First-principles data

We ran r²SCAN on Ni₂Mg₃La₃ in C2/m and found that its density of states at the Fermi energy is 0.72 per eV per atom. We ran r2SCAN+rVV10 on C₂₀H₁₂N₆O₂ in P2₁/c and found that its ΔHf is 0.01 eV/atom. When RhSbSe in Pmn21 is calculated with r²SCAN, the Rh 4d contribution to N(EF) in states per eV per Rh atom is 0.079, the Sb 5s contribution to N(EF) in states per eV per Sb atom is 0.013, the Sb 5p contribution to N(EF) in states per eV per Sb atom is 0.026 and the Se 4p contribution to N(EF) in states per eV per Se atom is 0.056. When Ba2Ag4In5 in Fmmm is calculated with r²SCAN, the Ag–In nearest-neighbor distance is 2.80 Å and the Ba–Ag nearest-neighbor distance is 3.49 Å. We ran r2SCAN+rVV10 on C₁₆H₁₁N₃ in P1̄ and found that its C–H nearest-neighbor distance is 1.08 Å, its C–N nearest-neighbor distance is 1.32 Å and its first-neighbor distance r(C–C) is 1.36 Å. We ran r²SCAN on Cr2CoNi6 in Fmmm and found that its main component Vzz of the EFG tensor at Cr is -0.44 ×10²¹ V/m², its η of the EFG at Cr is 0.79, its magnitude of CQ(Cr) is 1.60 MHz, its highest pure quadrupole resonance frequency of chromium is 0.876 MHz, its main component Vzz of the EFG tensor at Co is 3.23 ×10²¹ V/m² and its η of the EFG at Co is 0.44. When Ba2SnN2 in Cmce is calculated with r²SCAN, the Sn–N nearest-neighbor distance is 2.07 Å and the Ba–N nearest-neighbor distance is 2.70 Å. When ZrGaTlCl₆ in P3̄1c is calculated with r2SCAN+rVV10, the hole effective mass in the ab plane is 3.6 mₑ and the hole mass parallel to the c-axis is 4.5 mₑ. When MnPt12In3 in P4/mmm is calculated with r²SCAN, the ΔHf is -0.45 eV/atom. When BaMgH3F in Cmcm is calculated with r²SCAN, the mean net atomic charge of Ba from Bader analysis is 1.52 e, the mean net atomic charge of Mg from Bader analysis is 1.70 e, the mean net atomic charge of H from Bader analysis is -0.76 e and the mean net atomic charge of F from Bader analysis is -0.93 e. We ran r²SCAN on SnInMg₂Sr in I4mm and found that its worst-axis ρ0λ is 55.8 ×10⁻¹⁶ Ω m². When CuRbCsF₄ in Cmcm is calculated with r²SCAN, the ΔHf is -2.52 eV/atom.